{"compound": "SrCuCrTe3", "space_group": "Cmcm", "method": "r2SCAN+rVV10", "shear modulus [GPa]": 23.9, "modulus of elasticity in tension [GPa]": 61.4, "transverse contraction ratio": 0.29, "theoretical density [g/cm³]": 6.29, "inverse volume compressibility [GPa]": 47.1, "elastic anisotropy index Aᵁ": 0.90}
{"compound": "C10H12BrNO3S", "space_group": "P21", "method": "r2SCAN+rVV10", "shear modulus [GPa]": 4.0, "modulus of elasticity in tension [GPa]": 10.7, "transverse contraction ratio": 0.35, "theoretical density [g/cm³]": 1.80, "inverse volume compressibility [GPa]": 11.4, "elastic anisotropy index Aᵁ": 2.6}
{"compound": "As3 Mn4", "space_group": "C2/m", "method": "r2SCAN", "shear modulus [GPa]": 37.7, "modulus of elasticity in tension [GPa]": 94.8, "transverse contraction ratio": 0.26, "theoretical density [g/cm³]": 6.16, "inverse volume compressibility [GPa]": 65.2, "elastic anisotropy index Aᵁ": 0.21}
{"compound": "C4H5AgN4S2", "space_group": "P-1", "method": "r2SCAN+rVV10", "shear modulus [GPa]": 4.8, "modulus of elasticity in tension [GPa]": 12.8, "transverse contraction ratio": 0.34, "theoretical density [g/cm³]": 2.39, "inverse volume compressibility [GPa]": 13.0, "elastic anisotropy index Aᵁ": 13}
{"compound": "CaZr4Se8", "space_group": "R-3m", "method": "r2SCAN+rVV10", "shear modulus [GPa]": 30.1, "modulus of elasticity in tension [GPa]": 73.1, "transverse contraction ratio": 0.21, "theoretical density [g/cm³]": 5.12, "inverse volume compressibility [GPa]": 38.5, "elastic anisotropy index Aᵁ": 1.3}
{"compound": "MgFeRh2", "space_group": "Fm-3m", "method": "r2SCAN", "shear modulus [GPa]": 81.7, "modulus of elasticity in tension [GPa]": 212, "transverse contraction ratio": 0.29, "theoretical density [g/cm³]": 8.56, "inverse volume compressibility [GPa]": 172, "elastic anisotropy index Aᵁ": 0.25}
{"compound": "Sc6SbAs3S2", "space_group": "C2/m", "method": "r2SCAN", "shear modulus [GPa]": 59.6, "modulus of elasticity in tension [GPa]": 146, "transverse contraction ratio": 0.23, "theoretical density [g/cm³]": 4.61, "inverse volume compressibility [GPa]": 88.7, "elastic anisotropy index Aᵁ": 0.39}
{"compound": "Co4 Si4 Sr3", "space_group": "I-43m", "method": "r2SCAN", "shear modulus [GPa]": 53.2, "modulus of elasticity in tension [GPa]": 128, "transverse contraction ratio": 0.20, "theoretical density [g/cm³]": 5.15, "inverse volume compressibility [GPa]": 71.7, "elastic anisotropy index Aᵁ": 0.11}
{"compound": "α-Li3AlF6", "method": "r2SCAN", "shear modulus [GPa]": 38.6, "modulus of elasticity in tension [GPa]": 97.2, "transverse contraction ratio": 0.26, "theoretical density [g/cm³]": 2.87, "inverse volume compressibility [GPa]": 66.4, "elastic anisotropy index Aᵁ": 0.20}
{"compound": "Al1 Ga1 Zr1", "space_group": "Pnma", "method": "r2SCAN", "shear modulus [GPa]": 80.6, "modulus of elasticity in tension [GPa]": 197, "transverse contraction ratio": 0.22, "theoretical density [g/cm³]": 5.91, "inverse volume compressibility [GPa]": 119, "elastic anisotropy index Aᵁ": 0.10}
{"compound": "Al1 Fe1 Ni6", "space_group": "P4/mmm", "method": "r2SCAN", "shear modulus [GPa]": 106, "modulus of elasticity in tension [GPa]": 272, "transverse contraction ratio": 0.28, "theoretical density [g/cm³]": 8.27, "inverse volume compressibility [GPa]": 206, "elastic anisotropy index Aᵁ": 1.0}
{"compound": "Ca3 Ga2", "space_group": "Immm", "method": "r2SCAN", "shear modulus [GPa]": 23.2, "modulus of elasticity in tension [GPa]": 57.0, "transverse contraction ratio": 0.23, "theoretical density [g/cm³]": 3.18, "inverse volume compressibility [GPa]": 32.7, "elastic anisotropy index Aᵁ": 2.5}